Computed values

trigonal As3 Ga4 In2 P3 in P3m1, #156, Sn_In center (next to 4 As), 1 in 6
functional: PBE+D3(BJ)
computed ε(lowest unoccupied) − ε(highest occupied): 0.000 eV

trigonal As5 Ga6 P1 in P3m1, #156, Be_Ga center (site 4 of 6), 1 in 18
functional: MS2
computed ε(lowest unoccupied) − ε(highest occupied): 0.000 eV

zincblende InN, neutral Vac_In center, 32-atom cell
functional: PBE
computed ε(lowest unoccupied) − ε(highest occupied): 0.000 eV

Li2ZnCl4 in I41/amd, Te substituting for Cl, 1 in 16
functional: PBE0
computed ε(lowest unoccupied) − ε(highest occupied): 0.000 eV

Sn3Si5 in Pm, B substituting for Si (site 10 of 10), 10% B
functional: PBEsol
computed ε(lowest unoccupied) − ε(highest occupied): 0.000 eV

In3Al3PAs5 in P3m1, Ge substituting for Al (site 2 of 3), 1 in 9
functional: PBE+D3(BJ)
computed ε(lowest unoccupied) − ε(highest occupied): 0.000 eV

monoclinic Lu2 Nb1 O8 Ta1 in P2, #3, N_O center (site 1 of 4), 1 in 16
functional: HSE06
computed ε(lowest unoccupied) − ε(highest occupied): 2.321 eV
total magnetization of the cell: 1 μB
largest local spin magnetic moment μ_spin: 0.552 μB

trigonal Ge3 Sn1 in P-3m1, #164, In_Ge center (site 2 of 3), 1 in 24
functional: r2SCAN
computed ε(lowest unoccupied) − ε(highest occupied): 0.000 eV

Ge3Si in P3m1, neutral Ge vacancy (site 2 of 6), 32-atom cell
functional: r2SCAN
computed ε(lowest unoccupied) − ε(highest occupied): 0.000 eV

epsilon-FeSi in P213, neutral Si-on-Fe antisite, 32-atom cell
functional: LAK
remark: doubtful: the moment doesn't fit the electron count, so bands are partly filled on this k-mesh
computed ε(lowest unoccupied) − ε(highest occupied): 0.000 eV

tetragonal Mo1 O6 W1 in P4cc, #103, vanadium substitutional on Mo, 1 in 4
functional: PBEsol
remark: doubtful: the moment doesn't fit the electron count, so bands are partly filled on this k-mesh
computed ε(lowest unoccupied) − ε(highest occupied): 0.000 eV

tetragonal Mg2 N4 Si1 Sn1 in I-4, #82, neutral Vac_Mg center (site 1 of 2), 32-atom cell
functional: mBJ
computed ε(lowest unoccupied) − ε(highest occupied): 1.532 eV